DFT results

* reaction SiH3Cl(g) → 3/4 Si(s) + 1/4 SiCl4(g) + 3/2 H2(g): rev-vdW-DF2 (remark: not checked against measurements) ZPE-uncorrected reaction energy (electronic energies only) -0.21 eV, Gibbs free energy of reaction at 200 °C and 1 bar partial pressure of each gas -0.53 eV, Gibbs free energy of reaction at 300 °C and 1 bar partial pressure of each gas -0.59 eV, Gibbs free energy of reaction at 400 °C and 1 bar partial pressure of each gas -0.65 eV
* MoCl<sub>4</sub> (g) + 2 HCHO (g) = Mo (s) + 2 CO (g) + 4 HCl (g): rev-vdW-DF2 (remark: this method missed its lab check, putting depositions too far uphill) ZPE-uncorrected reaction energy (electronic energies only) 1.30 eV, Gibbs free energy of reaction at 200 °C and 1 bar partial pressure of each gas -0.81 eV, Gibbs free energy of reaction at 300 °C and 1 bar partial pressure of each gas -1.18 eV, Gibbs free energy of reaction at 400 °C and 1 bar partial pressure of each gas -1.55 eV
* reaction WF<sub>6</sub>(g) + 7/4 Si<sub>2</sub>H<sub>6</sub>(g) → WSi<sub>2</sub>(s) + 3/2 SiF<sub>4</sub>(g) + 21/4 H<sub>2</sub>(g): optB88-vdW//rev-vdW-DF2 (remark: this method missed its lab check, putting depositions too far uphill) ZPE-uncorrected reaction energy (electronic energies only) -5.96 eV, Gibbs free energy of reaction at 200 °C and 1 bar partial pressure of each gas -7.95 eV, Gibbs free energy of reaction at 300 °C and 1 bar partial pressure of each gas -8.33 eV, Gibbs free energy of reaction at 400 °C and 1 bar partial pressure of each gas -8.71 eV
* reaction 15 CoSi2(s) + Co(EtCp)2(g) → 16 CoSi(s) + 14 SiC(s) + 9 H2(g): rev-vdW-DF2 (remark: this method missed its lab check, putting depositions too far uphill) ZPE-uncorrected reaction energy (electronic energies only) -6.59 eV, Gibbs free energy of reaction at 200 °C and 1 bar partial pressure of each gas -11.88 eV, Gibbs free energy of reaction at 300 °C and 1 bar partial pressure of each gas -12.59 eV, Gibbs free energy of reaction at 400 °C and 1 bar partial pressure of each gas -13.29 eV
* reaction Ni(iPr-amd)2(g) + 2 SiH4(g) → NiSi2(s) + 2 CH3CH(CH3)NCHCH3(g) + 2/3 CH3CHCH2(g) + 2 CH3CN(g) + 5 H2(g), iPr-amd: N,N'-diisopropylacetamidinate: RPBE//rev-vdW-DF2 (remark: this method missed its lab check, putting depositions too far uphill) ZPE-uncorrected reaction energy (electronic energies only) -0.02 eV, Gibbs free energy of reaction at 200 °C and 1 bar partial pressure of each gas -5.43 eV, Gibbs free energy of reaction at 300 °C and 1 bar partial pressure of each gas -6.41 eV, Gibbs free energy of reaction at 400 °C and 1 bar partial pressure of each gas -7.40 eV
* reaction Ru(dmpd)2(g) + 14 O2(g) → Ru(s) + 14 CO2(g) + 11 H2(g), dmpd: 2,4-dimethylpentadienyl: rev-vdW-DF2 (remark: this method missed its lab check, putting depositions too far uphill) ZPE-uncorrected reaction energy (electronic energies only) -54.18 eV, Gibbs free energy of reaction at 200 °C and 1 bar partial pressure of each gas -61.34 eV, Gibbs free energy of reaction at 300 °C and 1 bar partial pressure of each gas -62.49 eV, Gibbs free energy of reaction at 400 °C and 1 bar partial pressure of each gas -63.68 eV
* reaction Rh(cod)Cp(g) + 35/2 HCHO(g) → Rh(s) + 35/2 CO(g) + 13 CH4(g), cod: 1,5-cyclooctadiene: optB88-vdW//rev-vdW-DF2 (remark: this method missed its lab check, putting depositions too far uphill) ZPE-uncorrected reaction energy (electronic energies only) -7.47 eV, Gibbs free energy of reaction at 200 °C and 1 bar partial pressure of each gas -16.19 eV, Gibbs free energy of reaction at 300 °C and 1 bar partial pressure of each gas -17.91 eV, Gibbs free energy of reaction at 400 °C and 1 bar partial pressure of each gas -19.60 eV
* reaction Ir(acac)3(g) + 9/2 CH3OH(g) → Ir(s) + 6 CH3CHO(g) + 3/2 C2H4(g) + 9/2 HCHO(g), acac: acetylacetonate: r²SCAN+rVV10//rev-vdW-DF2 (remark: this method missed its lab check, putting depositions too far uphill) ZPE-uncorrected reaction energy (electronic energies only) 7.82 eV, Gibbs free energy of reaction at 200 °C and 1 bar partial pressure of each gas 1.45 eV, Gibbs free energy of reaction at 300 °C and 1 bar partial pressure of each gas 0.33 eV, Gibbs free energy of reaction at 400 °C and 1 bar partial pressure of each gas -0.78 eV
* reaction Ti(CH3CH(CH3)O)4(g) + 1/2 [AlI3]2(g) + 7/2 H2(g) → TiAl(s) + 4 CH3CH(CH3)OH(g) + 3 HI(g): r²SCAN+rVV10//rev-vdW-DF2 (remark: this method missed its lab check, putting depositions too far uphill) ZPE-uncorrected reaction energy (electronic energies only) 6.91 eV, Gibbs free energy of reaction at 200 °C and 1 bar partial pressure of each gas 5.41 eV, Gibbs free energy of reaction at 300 °C and 1 bar partial pressure of each gas 5.05 eV, Gibbs free energy of reaction at 400 °C and 1 bar partial pressure of each gas 4.72 eV
* reaction 2 Ru(Me-amd)2(CO)2(g) + 4 SiHCl3(g) → Ru2Si3(s) + SiCl4(g) + 4 CH3NCCH2(g) + 4 HCN(g) + 4 CO(g) + 4 H2(g) + 8 HCl(g), Me-amd: N,N'-dimethylacetamidinate: rev-vdW-DF2 (remark: this method missed its lab check, putting depositions too far uphill) ZPE-uncorrected reaction energy (electronic energies only) 20.90 eV, Gibbs free energy of reaction at 200 °C and 1 bar partial pressure of each gas 5.77 eV, Gibbs free energy of reaction at 300 °C and 1 bar partial pressure of each gas 3.09 eV, Gibbs free energy of reaction at 400 °C and 1 bar partial pressure of each gas 0.40 eV
* reaction Ir(acac)3(g) + SiH2Cl2(g) → IrSi(s) + 3/2 CH3CHCH2(g) + 3 CH2CO(g) + 3/2 C2H4(g) + 3/2 CO2(g) + 2 HCl(g), acac: acetylacetonate: rev-vdW-DF2 (remark: this method missed its lab check, putting depositions too far uphill) ZPE-uncorrected reaction energy (electronic energies only) 5.12 eV, Gibbs free energy of reaction at 200 °C and 1 bar partial pressure of each gas -1.36 eV, Gibbs free energy of reaction at 300 °C and 1 bar partial pressure of each gas -2.58 eV, Gibbs free energy of reaction at 400 °C and 1 bar partial pressure of each gas -3.78 eV
* reaction 13 AlH(CH3)2(g) + TiF4(g) → Al3Ti(s) + 6 Al(CH3)3(g) + 4 Al(CH3)2F(g) + 13/2 H2(g): optB88-vdW//rev-vdW-DF2 (remark: this method missed its lab check, putting depositions too far uphill) ZPE-uncorrected reaction energy (electronic energies only) -6.97 eV, Gibbs free energy of reaction at 200 °C and 1 bar partial pressure of each gas -6.94 eV, Gibbs free energy of reaction at 300 °C and 1 bar partial pressure of each gas -7.00 eV, Gibbs free energy of reaction at 400 °C and 1 bar partial pressure of each gas -7.06 eV
* reaction RuF5(g) + 7 [Al(CH3)2Cl]2(g) → RuAl2(s) + 5 Al(CH3)2F(g) + 7 Al(CH3)Cl2(g) + 11 CH3(g): optB88-vdW//rev-vdW-DF2 (remark: this method missed its lab check, putting depositions too far uphill) ZPE-uncorrected reaction energy (electronic energies only) 16.58 eV, Gibbs free energy of reaction at 200 °C and 1 bar partial pressure of each gas 3.90 eV, Gibbs free energy of reaction at 300 °C and 1 bar partial pressure of each gas 1.57 eV, Gibbs free energy of reaction at 400 °C and 1 bar partial pressure of each gas -0.74 eV
* reaction Ru(chd)(CO)3(g) + 6 Al(C2H5)3(g) → RuAl6(s) + C6H6(g) + 9 C2H4(g) + 9 C2H6(g) + 3 CO(g) + H2(g), chd: 1,3-cyclohexadiene: rev-vdW-DF2 (remark: this method missed its lab check, putting depositions too far uphill) ZPE-uncorrected reaction energy (electronic energies only) 1.56 eV, Gibbs free energy of reaction at 200 °C and 1 bar partial pressure of each gas -8.79 eV, Gibbs free energy of reaction at 300 °C and 1 bar partial pressure of each gas -10.76 eV, Gibbs free energy of reaction at 400 °C and 1 bar partial pressure of each gas -12.69 eV
* reaction Mo(N(CH3)2)4(g) + 2 SiH3N(CH3)2(g) → MoSi2(s) + 6 HN(CH3)2(g): RPBE//rev-vdW-DF2 (remark: this method missed its lab check, putting depositions too far uphill) ZPE-uncorrected reaction energy (electronic energies only) -3.44 eV, Gibbs free energy of reaction at 200 °C and 1 bar partial pressure of each gas -4.96 eV, Gibbs free energy of reaction at 300 °C and 1 bar partial pressure of each gas -5.36 eV, Gibbs free energy of reaction at 400 °C and 1 bar partial pressure of each gas -5.75 eV
* reaction Co(iPr-amd)2(g) + 4 SiH3Cl(g) → CoSi2(s) + 2 CH3CCH(g) + 2 SiCl2(g) + 4 CH3CN(g) + C2H4(g) + 11 H2(g), iPr-amd: N,N'-diisopropylacetamidinate: r²SCAN+rVV10//rev-vdW-DF2 (remark: this method missed its lab check, putting depositions too far uphill) ZPE-uncorrected reaction energy (electronic energies only) 13.70 eV, Gibbs free energy of reaction at 200 °C and 1 bar partial pressure of each gas 1.52 eV, Gibbs free energy of reaction at 300 °C and 1 bar partial pressure of each gas -0.61 eV, Gibbs free energy of reaction at 400 °C and 1 bar partial pressure of each gas -2.74 eV
* reaction 12 Al3Ti(s) + [Al(N(CH3)2)3]2(g) → 6 AlN(s) + 12 TiC(s) + 32 Al(s) + 18 H2(g): optB88-vdW//rev-vdW-DF2 (remark: this method missed its lab check, putting depositions too far uphill) ZPE-uncorrected reaction energy (electronic energies only) -14.06 eV, Gibbs free energy of reaction at 200 °C and 1 bar partial pressure of each gas -27.90 eV, Gibbs free energy of reaction at 300 °C and 1 bar partial pressure of each gas -29.91 eV, Gibbs free energy of reaction at 400 °C and 1 bar partial pressure of each gas -31.94 eV
* reaction Ru(acac)3(g) + 4 SiH2I2(g) → RuSi(s) + SiI4(g) + 3 CH3CHO(g) + 2 CH3CCH(g) + 2 SiI2(g) + 3 CO(g) + 9/2 H2(g), acac: acetylacetonate: optB88-vdW//rev-vdW-DF2 (remark: this method missed its lab check, putting depositions too far uphill) ZPE-uncorrected reaction energy (electronic energies only) 9.81 eV, Gibbs free energy of reaction at 200 °C and 1 bar partial pressure of each gas 1.23 eV, Gibbs free energy of reaction at 300 °C and 1 bar partial pressure of each gas -0.35 eV, Gibbs free energy of reaction at 400 °C and 1 bar partial pressure of each gas -1.93 eV